Simulation summary

baddeleyite-type hafnium oxide, Hf monovacancy, total magnetic moment 1 μB for q = -3 and 0 μB for q = -4 by hybrid DFT (HSE06) (remark: one charge is never the lowest (negative U)) -> generalized coordinate change ΔQ, charge states -3/-4 3.61 amu^½ Å, largest single-atom relaxation between charge states -3 and -4 0.26 Å
diamond cubic Si (Fd-3m), Zn on Si's site next to interstitial Fe, net spin 4 μB at charge 0 and 3 μB at charge -1 by hybrid DFT (HSE06) -> generalized coordinate change ΔQ, charge states 0/-1 1.38 amu^½ Å, largest single-atom relaxation between charge states 0 and -1 0.14 Å
wurtzite gallium nitride (P63mc), Sb on the Ga site, total magnetic moment 1 μB for q = +1 and 0 μB for q = 0 by DD-r2SCAN -> generalized coordinate change ΔQ, charge states +1/0 4.11 amu^½ Å, largest single-atom relaxation between charge states +1 and 0 0.68 Å
quartz (silica) (P3221), complex formed by a H interstitial and a H interstitial, total magnetic moment 1 μB for q = -1 and 0 μB for q = -2 by hybrid DFT (HSE06) (remark: one charge is never the lowest (negative U); the pair isn't bound at some charges) -> generalized coordinate change ΔQ, charge states -1/-2 4.85 amu^½ Å, largest single-atom relaxation between charge states -1 and -2 0.83 Å
4H-silicon carbide, Ti interstitial, total magnetic moment 3 μB for q = +1 and 2 μB for q = 0 by DFT (r2SCAN) (remark: the spin is unsure) -> generalized coordinate change ΔQ, charge states +1/0 0.69 amu^½ Å, largest single-atom relaxation between charge states +1 and 0 0.06 Å
α-Al2O3 (R-3c), Ir on Al's site, net spin 1 μB at charge +1 and 0 μB at charge 0 by HISS -> generalized coordinate change ΔQ, charge states +1/0 0.89 amu^½ Å, largest single-atom relaxation between charge states +1 and 0 0.07 Å
IGZO (P2/m), Fe on the Ga site, no cation disorder, net spin moment per supercell 4 μB in charge state +1 and 5 μB in charge state 0 by HISS -> generalized coordinate change ΔQ, charge states +1/0 2.00 amu^½ Å, largest single-atom relaxation between charge states +1 and 0 0.20 Å